Computed values

* hexagonal Tl₃AsO₄ (11-20) in P6₃: r2SCAN specific surface energy 0.18 J/m2
* monoclinic V₂O₂(OH)₃ (100) in Cm: r2SCAN+D4 (remark: may be polar) specific surface energy 0.91 J/m2
* WRu2Zn in Fm-3m, (210) surface: r2SCAN specific surface energy 3.09 J/m2
* η-Zr₃Zn₃O (110): r2SCAN+rVV10 specific surface energy 1.92 J/m2
* hexagonal La₃CuSnS₇ (10-10) in P6₃: r2SCAN specific surface energy 0.60 J/m2
* hexagonal Co₂P (11-2) in P-6: r2SCAN specific surface energy 1.71 J/m2
* monoclinic Ca₃Ga₂P₄ (10-1) in C2/c: r2SCAN+rVV10 specific surface energy 0.71 J/m2
* monoclinic Cu₂InGaTe₂Se₂ (10-1) in C2: r2SCAN+rVV10 specific surface energy 0.76 J/m2
* 6H-Ba₃NiRu₂O₉ (10-10): r2SCAN specific surface energy 0.93 J/m2
* trigonal CoZnSb₂ (01-12) in P-3m1, non-spin-polarized: r2SCAN specific surface energy 0.79 J/m2
* Bi5S8 in F-43m, (210) surface: r2SCAN+rVV10 (remark: perhaps lowered by a distortion) specific surface energy 0.31 J/m2
* Mn2VAl in Fm-3m, (110) surface: r2SCAN specific surface energy 1.94 J/m2